DFT results

When ReGe2 (C2/m) (r2SCAN structure, axes b < c < a) is calculated with LAK + Boltzmann transport with a constant mean free path (remark: not checked against measurements), the transverse orbital magnetoresistance ratio averaged over three axes for field times mean free path of 100 T nm is 2.4 %, the transverse orbital magnetoresistance ratio averaged over three axes for field times mean free path of 1000 T nm is 66 %, the relative resistivity change from orbital motion in a longitudinal magnetic field, averaged over three axes at Bℓ = 100 T nm is 0.84 % and the relative resistivity change from orbital motion in a longitudinal magnetic field, averaged over three axes at Bℓ = 1000 T nm is 15 %.
We ran LAK + Boltzmann transport with a constant mean free path on RuSc₃C₄ (C2/m, #12) (r2SCAN-optimized geometry with lattice parameters b < c < a) (remark: not checked against measurements) and found that its transverse orbital magnetoresistance ratio averaged over three axes for field times mean free path of 100 T nm is 2.0 %, its transverse orbital magnetoresistance ratio averaged over three axes for field times mean free path of 1000 T nm is 53 %, its relative resistivity change from orbital motion in a longitudinal magnetic field, averaged over three axes at Bℓ = 100 T nm is 0.95 % and its relative resistivity change from orbital motion in a longitudinal magnetic field, averaged over three axes at Bℓ = 1000 T nm is 16 %.